## lithium calcium bromide (Li2Ca3Br8) [Cmce, No. 64]
r²SCAN+rVV10 shifted to the HSE06 gap results
direct optical absorption onset E_onset at 1 μm⁻¹: 6.05 eV
computed blueshift of the absorption onset from the bandgap: 0.25 eV
direct optical absorption onset E_onset at 10 μm⁻¹: 6.51 eV
absorption coefficient at 589 nm from direct transitions: 0.00 per μm
theoretical maximum power conversion efficiency of a 0.5 μm thick solar cell from direct absorption: 0.0 %

## potassium indium plutonium chloride (KIn2PuCl6) [R3, No. 146]
r²SCAN+rVV10 shifted to the HSE06 gap results
direct optical absorption onset E_onset at 1 μm⁻¹: 4.69 eV
computed blueshift of the absorption onset from the bandgap: 1.22 eV
direct optical absorption onset E_onset at 10 μm⁻¹: 6.09 eV
absorption coefficient at 589 nm from direct transitions: 0.00 per μm
theoretical maximum power conversion efficiency of a 0.5 μm thick solar cell from direct absorption: 0.1 %

## In2SiF6 [Fmmm, No. 69]
r²SCAN+rVV10 shifted to the HSE06 gap results
direct optical absorption onset E_onset at 1 μm⁻¹: 3.77 eV
computed blueshift of the absorption onset from the bandgap: 0.75 eV
direct optical absorption onset E_onset at 10 μm⁻¹: 3.77 eV
absorption coefficient at 589 nm from direct transitions: 0.00 per μm
theoretical maximum power conversion efficiency of a 0.5 μm thick solar cell from direct absorption: 0.3 %

## C23H16 [P-1, No. 2]
r²SCAN+rVV10 shifted to the HSE06 gap results
direct optical absorption onset E_onset at 1 μm⁻¹: 3.54 eV
computed blueshift of the absorption onset from the bandgap: 0.10 eV
direct optical absorption onset E_onset at 10 μm⁻¹: 3.56 eV
absorption coefficient at 589 nm from direct transitions: 0.00 per μm
theoretical maximum power conversion efficiency of a 0.5 μm thick solar cell from direct absorption: 1.1 %

## Ba4Mg3H14 [P-62m]
r²SCAN shifted to the HSE06 gap results
direct optical absorption onset E_onset at 1 μm⁻¹: 4.25 eV
computed blueshift of the absorption onset from the bandgap: 0.62 eV
direct optical absorption onset E_onset at 10 μm⁻¹: 4.55 eV
absorption coefficient at 589 nm from direct transitions: 0.00 per μm
theoretical maximum power conversion efficiency of a 0.5 μm thick solar cell from direct absorption: 0.0 %

## MnGa2Br4Cl4 [C2/m, No. 12]
r²SCAN+U+rVV10 shifted to the HSE06 gap results
direct optical absorption onset E_onset at 1 μm⁻¹: 4.69 eV
computed blueshift of the absorption onset from the bandgap: 0.22 eV
direct optical absorption onset E_onset at 10 μm⁻¹: 5.33 eV
absorption coefficient at 589 nm from direct transitions: 0.00 per μm
theoretical maximum power conversion efficiency of a 0.5 μm thick solar cell from direct absorption: 0.0 %

## rubidium bismuth tin bromide (RbBiSnBr6) [P312, No. 149]
r²SCAN+rVV10 shifted to the HSE06 gap results
direct optical absorption onset E_onset at 1 μm⁻¹: 3.37 eV
computed blueshift of the absorption onset from the bandgap: 0.23 eV
direct optical absorption onset E_onset at 10 μm⁻¹: 4.30 eV
absorption coefficient at 589 nm from direct transitions: 0.00 per μm
theoretical maximum power conversion efficiency of a 0.5 μm thick solar cell from direct absorption: 1.9 %

## Bi(TeO3)F [Pca21, No. 29]
r²SCAN shifted to the HSE06 gap + SOC results
direct optical absorption onset E_onset at 1 μm⁻¹: 4.10 eV
computed blueshift of the absorption onset from the bandgap: 0.03 eV
direct optical absorption onset E_onset at 10 μm⁻¹: 4.39 eV
absorption coefficient at 589 nm from direct transitions: 0.00 per μm
theoretical maximum power conversion efficiency of a 0.5 μm thick solar cell from direct absorption: 0.0 %

## strontium lanthanum tin oxide (SrLa2SnO6) [R-3, No. 148]
r²SCAN shifted to the HSE06 gap results
direct optical absorption onset E_onset at 1 μm⁻¹: 5.86 eV
computed blueshift of the absorption onset from the bandgap: 0.51 eV
direct optical absorption onset E_onset at 10 μm⁻¹: 6.04 eV
absorption coefficient at 589 nm from direct transitions: 0.00 per μm
theoretical maximum power conversion efficiency of a 0.5 μm thick solar cell from direct absorption: 0.0 %

## C14H26N2O8 [C2]
r²SCAN+rVV10 shifted to the HSE06 gap results
direct optical absorption onset E_onset at 1 μm⁻¹: 4.91 eV
computed blueshift of the absorption onset from the bandgap: 0.36 eV
direct optical absorption onset E_onset at 10 μm⁻¹: 5.07 eV
absorption coefficient at 589 nm from direct transitions: 0.00 per μm
theoretical maximum power conversion efficiency of a 0.5 μm thick solar cell from direct absorption: 0.0 %

## Rb3Ac2PuS6 [C2/m]
r²SCAN+rVV10 shifted to the HSE06 gap results
direct optical absorption onset E_onset at 1 μm⁻¹: 3.78 eV
computed blueshift of the absorption onset from the bandgap: 0.77 eV
direct optical absorption onset E_onset at 10 μm⁻¹: 4.65 eV
absorption coefficient at 589 nm from direct transitions: 0.00 per μm
theoretical maximum power conversion efficiency of a 0.5 μm thick solar cell from direct absorption: 0.7 %

## silver magnesium aluminum fluoride (AgMgAlF6) [P-31c, No. 163]
r²SCAN shifted to the HSE06 gap results
direct optical absorption onset E_onset at 1 μm⁻¹: 5.91 eV
computed blueshift of the absorption onset from the bandgap: 0.77 eV
direct optical absorption onset E_onset at 10 μm⁻¹: 8.79 eV
absorption coefficient at 589 nm from direct transitions: 0.00 per μm
theoretical maximum power conversion efficiency of a 0.5 μm thick solar cell from direct absorption: 0.0 %

## Li2Pb9(P4O13)2(P2O7)2 [P-1]
r²SCAN shifted to the HSE06 gap + SOC results
direct optical absorption onset E_onset at 1 μm⁻¹: 4.98 eV
computed blueshift of the absorption onset from the bandgap: 0.09 eV
direct optical absorption onset E_onset at 10 μm⁻¹: 5.42 eV
absorption coefficient at 589 nm from direct transitions: 0.00 per μm
theoretical maximum power conversion efficiency of a 0.5 μm thick solar cell from direct absorption: 0.0 %

## K2ThTe3O12 [Pnma, No. 62]
r²SCAN shifted to the HSE06 gap results
direct optical absorption onset E_onset at 1 μm⁻¹: 4.02 eV
computed blueshift of the absorption onset from the bandgap: 0.36 eV
direct optical absorption onset E_onset at 10 μm⁻¹: 4.93 eV
absorption coefficient at 589 nm from direct transitions: 0.00 per μm
theoretical maximum power conversion efficiency of a 0.5 μm thick solar cell from direct absorption: 0.0 %

## C14H17ClN2 [P-1]
r²SCAN+rVV10 shifted to the HSE06 gap results
direct optical absorption onset E_onset at 1 μm⁻¹: 5.21 eV
computed blueshift of the absorption onset from the bandgap: 0.23 eV
direct optical absorption onset E_onset at 10 μm⁻¹: 5.40 eV
absorption coefficient at 589 nm from direct transitions: 0.00 per μm
theoretical maximum power conversion efficiency of a 0.5 μm thick solar cell from direct absorption: 0.0 %

## cesium gallium chloride (CsGaCl3) [P-1, No. 2]
r²SCAN+rVV10 shifted to the HSE06 gap results
direct optical absorption onset E_onset at 1 μm⁻¹: 5.06 eV
computed blueshift of the absorption onset from the bandgap: 0.03 eV
direct optical absorption onset E_onset at 10 μm⁻¹: 5.15 eV
absorption coefficient at 589 nm from direct transitions: 0.00 per μm
theoretical maximum power conversion efficiency of a 0.5 μm thick solar cell from direct absorption: 0.0 %

## BaAsO2Cl [Cmcm, No. 63]
r²SCAN shifted to the HSE06 gap results
direct optical absorption onset E_onset at 1 μm⁻¹: 4.50 eV
computed blueshift of the absorption onset from the bandgap: 0.29 eV
direct optical absorption onset E_onset at 10 μm⁻¹: 5.83 eV
absorption coefficient at 589 nm from direct transitions: 0.00 per μm
theoretical maximum power conversion efficiency of a 0.5 μm thick solar cell from direct absorption: 0.0 %

## rubidium lanthanum manganese sulfide (RbLaMnS3) [Cmcm, No. 63]
r²SCAN+rVV10 shifted to the HSE06 gap results
direct optical absorption onset E_onset at 1 μm⁻¹: 3.34 eV
computed blueshift of the absorption onset from the bandgap: 0.31 eV
direct optical absorption onset E_onset at 10 μm⁻¹: 3.75 eV
absorption coefficient at 589 nm from direct transitions: 0.00 per μm
theoretical maximum power conversion efficiency of a 0.5 μm thick solar cell from direct absorption: 1.9 %

## Cs2NpB2O7 [C2/c, No. 15]
r²SCAN shifted to the HSE06 gap results
direct optical absorption onset E_onset at 1 μm⁻¹: 4.61 eV
computed blueshift of the absorption onset from the bandgap: 0.84 eV
direct optical absorption onset E_onset at 10 μm⁻¹: 4.71 eV
absorption coefficient at 589 nm from direct transitions: 0.00 per μm
theoretical maximum power conversion efficiency of a 0.5 μm thick solar cell from direct absorption: 0.0 %

## Li2W2O7 (lithium ditungstate) [P-1, No. 2]
r²SCAN shifted to the HSE06 gap results
direct optical absorption onset E_onset at 1 μm⁻¹: 5.24 eV
computed blueshift of the absorption onset from the bandgap: 0.10 eV
direct optical absorption onset E_onset at 10 μm⁻¹: 5.44 eV
absorption coefficient at 589 nm from direct transitions: 0.00 per μm
theoretical maximum power conversion efficiency of a 0.5 μm thick solar cell from direct absorption: 0.0 %

## CsOsF6 (caesium hexafluoroosmate(V)) [R-3, No. 148]
r²SCAN shifted to the HSE06 gap results
direct optical absorption onset E_onset at 1 μm⁻¹: 3.83 eV
computed blueshift of the absorption onset from the bandgap: 0.00 eV
direct optical absorption onset E_onset at 10 μm⁻¹: 6.62 eV
absorption coefficient at 589 nm from direct transitions: 0.00 per μm
theoretical maximum power conversion efficiency of a 0.5 μm thick solar cell from direct absorption: 0.1 %

## magnesium rhodium oxide (MgRh2O4) [Pnma, No. 62]
r²SCAN shifted to the HSE06 gap results
direct optical absorption onset E_onset at 1 μm⁻¹: 3.23 eV
computed blueshift of the absorption onset from the bandgap: 0.22 eV
direct optical absorption onset E_onset at 10 μm⁻¹: 3.42 eV
absorption coefficient at 589 nm from direct transitions: 0.00 per μm
theoretical maximum power conversion efficiency of a 0.5 μm thick solar cell from direct absorption: 2.5 %

## cesium yttrium beryllium fluoride (CsYBe2F8) [R32, No. 155]
r²SCAN shifted to the HSE06 gap results
direct optical absorption onset E_onset at 1 μm⁻¹: 9.15 eV
computed blueshift of the absorption onset from the bandgap: 0.27 eV
direct optical absorption onset E_onset at 10 μm⁻¹: 10.06 eV
absorption coefficient at 589 nm from direct transitions: 0.00 per μm
theoretical maximum power conversion efficiency of a 0.5 μm thick solar cell from direct absorption: 0.0 %

## potassium cerium yttrium sulfide (K2CeYS4) [P2/m, No. 10]
r²SCAN+rVV10 shifted to the HSE06 gap results
direct optical absorption onset E_onset at 1 μm⁻¹: 2.98 eV
computed blueshift of the absorption onset from the bandgap: 0.13 eV
direct optical absorption onset E_onset at 10 μm⁻¹: 5.48 eV
absorption coefficient at 589 nm from direct transitions: 0.00 per μm
theoretical maximum power conversion efficiency of a 0.5 μm thick solar cell from direct absorption: 4.1 %